Rb2Sr4Bi2O9F in #47, middle pair / r2SCAN / shortest distance between the two F atoms: 4.319 Å